The (110) surface plane of Y-Pt-Zn compound Y5PtZn4 (No. 123) (5.0 Å film) was studied in r2SCAN+SOC, where its work function equals 3.3 eV.
The (001) surface of Ti3Cu2Al4 (C2/m) (13.5 Å film) was studied in optB88-vdW, where its work function equals 4.4 eV.
Within r2SCAN+SOC, the (10-10) surface plane of tantalum niobium phosphide (Ta2NbP3) (No. 155) (4.9 Å film) is found to have a work function of 4.4 eV.
The (110) surface plane of Au-Ag-Cu-In compound AuAgCuIn3 (No. 12) (14.1 Å film) was studied in DFT-PBEsol, where its work function equals 4.3 eV.